wurtzite AlN, Mo at the Al position, charge +1, spin 1, about C3v symmetry, nucleus: Al with 4 N at 1.89 to 1.91 Å, 3.22 Å from the atom with the most spin, mean of 3 alike by r2SCAN on HSE06 geometries → aluminum-27 nuclear quadrupole coupling eQV_zz/h 1.89 MHz, ∫(ρ↑ − ρ↓) dV over the atom's Voronoi cell 0.010 electrons
alpha-Al2O3, Rh interstitial defect, charge +1, spin 1, about S6 symmetry, nucleus: Al with 6 O at 1.82 to 2.09 Å and 1 Rh at 2.24 Å, 2.24 Å from the atom with the most spin, mean of 2 alike by PBEsol on HSE06 geometries → aluminum-27 nuclear quadrupole coupling eQV_zz/h -6.22 MHz, ∫(ρ↑ − ρ↓) dV over the atom's Voronoi cell -0.008 electrons